{"formula": "KLiCrO4(100) surface", "sg": "I-4", "case": "d_slab = 5.5 Å", "xc": "r²SCAN", "γ_surf [J m-2]": 0.18}
{"formula": "Tl2ZrF6(10-10) surface", "sg": "P-3m1", "case": "d_slab = 5.3 Å", "xc": "AM05", "γ_surf [J m-2]": 0.12}
{"formula": "MgPd3Au3(0001) surface", "sg": "P6_3/m", "case": "d_slab = 9.3 Å", "xc": "r²SCAN", "γ_surf [J m-2]": 1.09}
{"formula": "monoclinic Y2O3(001) surface", "case": "d_slab = 22.5 Å", "xc": "HSE", "γ_surf [J m-2]": 2.37, "experimental value": "Y2O3 (monoclinic, C2/m): mean surface energy 2.78 J/m² (surface enthalpy)"}
{"formula": "NbW2Ge2Si4(110) surface", "sg": "I4mm", "case": "d_slab = 6.9 Å", "xc": "MACE-MPA-0 (machine-learned potential)", "γ_surf [J m-2]": 1.59}
{"formula": "NaAgN2O4(100) surface", "sg": "Fdd2", "case": "d_slab = 3.8 Å", "xc": "PET-OMAD-S+D3(BJ) (machine-learned potential)", "γ_surf [J m-2]": 0.24}
{"formula": "PbCd2ZnSe4(010) surface", "sg": "Cm", "case": "d_slab = 10.6 Å", "xc": "N12", "remark": "doubtful: it includes the strain energy of another functional's geometry", "γ_surf [J m-2]": 0.09}
{"formula": "Pd2NiAu", "sg": "R-3m", "case": "(11-20) surface, 8.3 Å film", "xc": "r²SCAN+rVV10", "remark": "doubtful: it includes the strain energy of another functional's geometry", "γ_surf [J m-2]": 1.97}
{"formula": "La3PSe2(001) surface", "sg": "Immm", "case": "d_slab = 12.8 Å", "xc": "r²SCAN", "γ_surf [J m-2]": 0.80}
{"formula": "PtPd2Al(101) surface", "sg": "I4/mcm", "case": "d_slab = 8.9 Å", "xc": "mBEEF", "remark": "doubtful: it includes the strain energy of another functional's geometry", "γ_surf [J m-2]": 1.56}
{"formula": "CaYZn4", "sg": "Immm", "case": "(100) surface, 6.6 Å film", "xc": "r²SCAN+SOC", "γ_surf [J m-2]": 1.24}
{"formula": "Zr2PtSi2", "sg": "P4/mbm", "case": "(100) surface, 12.7 Å film", "xc": "GGA-PBEsol", "γ_surf [J m-2]": 2.16}